1. Sr2SnS4 (No. 40): DFT-PBEsol electron effective mass 0.41 m0